Crystal	Symmetry	Functional	Result
YZn2Sn2	Cmcm	r2SCAN meta-GGA	unscreened free-electron (Drude) plasma energy 4.82 eV; lowest unscreened intraband plasma energy over electric-field directions 3.28 eV; lowest volume plasmon energy Ep 13.72 eV; localized surface plasmon resonance quality factor −ε1/ε2 at 633 nm 0.15; solar-weighted absorptance of an optically thick sample 33 %; daylight transmission at 10 nm thickness 14 %
PbS2	Pa-3	r2SCAN+rVV10	modulus of rigidity 8.5 GPa; tensile modulus 24.1 GPa; Poisson ratio (ν) 0.42; D_calc 5.52 g/cm³; bulk modulus 48.7 GPa; universal anisotropy index A^U 1.5